DFT results

[r²SCAN] Ti2C (I41/amd), Ta substituting for Ti, 1 in 16: substitution energy = 0.2 eV